First-principles data

SnSi7 [P-4m2], substitutional P on the Si site (site 2 of 4), substituted fraction x = 1/28
functional: PBEsol
calculated gap between filled and empty levels: 0.000 eV

InGaSb2 [P1], substitutional Hg on the In site (site 1 of 3), substituted fraction x = 1/6
functional: PBE+D3(BJ)
calculated gap between filled and empty levels: 0.000 eV

SnSi3Ge4 [Amm2]
functional: BLYP
calculated gap between filled and empty levels: 0.023 eV

Pb4Zn2SeTe5 [Pm], substitutional P on the Te site (site 4 of 5), 20% P-doped
functional: PBE
calculated gap between filled and empty levels: 0.000 eV

Cd4S3Te [P3m1]
functional: PBEsol
calculated gap between filled and empty levels: 0.000 eV

Mo4S2Se5Te [P3m1], substitutional P on the S site (site 1 of 2), substituted fraction x = 1/6
functional: LDA
calculated gap between filled and empty levels: 0.000 eV

tetragonal WO3 [P4/ncc], neutral O vacancy (next to 2 W), 32 atoms per supercell
functional: r²SCAN+rVV10
calculated gap between filled and empty levels: 0.000 eV

Sn3GeSi2 [P3m1], neutral Ge vacancy, 24 atoms per supercell
functional: PBE
calculated gap between filled and empty levels: 0.000 eV